DFT results

Formula  Theory  Remark  Result
film of cubic zirconium nitride (100) on rhombohedral iridium trifluoride (01-12)  r2SCAN+rVV10  this method failed a lab check: work of separation  work of separation 2.65 J/m²
erbium arsenide contact on gallium nitride (000-1)  r2SCAN  -  interface energy 1.62 J/m²
YGe on AlGaN2(0001)  r2SCAN  -  interface energy 1.06 J/m²
I-42d AgAlS2(110) on I4/mcm BaTe2(101)  r2SCAN+rVV10 with HSE06 band edges  -  valence offset (film less substrate) -1.31 eV; conduction offset (film less substrate) 0.80 eV
orthorhombic germanium monosulfide (100) on cubic ErNiSb (110)  r2SCAN+rVV10 with HSE06 band edges  4f levels left out  valence offset (film less substrate) -1.28 eV; conduction offset (film less substrate) 0.01 eV
crystalline AlTa/a-HfO2, with 2 interfacial O atoms per nm²  r2SCAN with HSE06 band edges  a learned potential made the glass; doubtful  hole barrier 4.161 eV
film of orthorhombic lead(II) oxide (100) on tetragonal silver indium sulfide (101)  r2SCAN+rVV10  -  work of separation 0.32 J/m²; shortest distance across 2.94 Å; interface dipole -0.65 eV
film of cubic calcium sulfide (100) on spinel cobalt(II,III) oxide (100)  r2SCAN+rVV10  -  work of separation 1.74 J/m²; shortest distance across 2.23 Å; interface dipole -1.57 eV